{"formula": "monoclinic K₂TlP₇", "sg": "Cc, No. 9", "case": "(110) slab", "xc": "r2SCAN+rVV10", "remark": "may be polar", "surface energy per unit area [J m-2]": 0.35}
{"formula": "LuBiS3", "sg": "Pnma", "case": "(201) surface", "xc": "DFT-r2SCAN", "surface energy per unit area [J m-2]": 0.57}
{"formula": "orthorhombic OsSiS", "sg": "Pmn2₁, No. 31", "case": "(112) slab", "xc": "DFT-r2SCAN", "remark": "may be polar", "surface energy per unit area [J m-2]": 1.65}
{"formula": "tetragonal Hg₃Cd₃In", "sg": "I4mm, No. 107", "case": "(110) slab", "xc": "DFT-r2SCAN", "surface energy per unit area [J m-2]": 0.32}